compound, system, method, remark, result
porous OSG (SiCOH) network of composition Si27C18O45H54 with three Si atoms for every two methyl groups, "one HCl molecule, lowest-energy site in one cell, centered 2.91 Å from the nearest atom of the pristine glass, shortest contact H–O 1.86 Å", r2SCAN+rVV10, not checked against measurements; the glass is a bond-switching model, "solution energy (from the free gas, negative if bound) -0.45 eV; zero-point correction to the solution energy 0.05 eV"
(0001) surface of ruthenium with every fcc hollow occupied by one hydrogen atom, "N atom (in NH2; bonded to 2 H, and to 2 Ru of the surface) of reacted NH (turned into NH2 (with H from the slab, on Ru)), θ = 0.99 nm⁻²", r2SCAN+rVV10, other products may be lower, shortest bond length N-H 1.01 Å; longest bond length N-H 1.02 Å; bond length N-Ru (to the surface) 2.09 Å; height above the adsorbate-free surface's top heavy atom 1.7 Å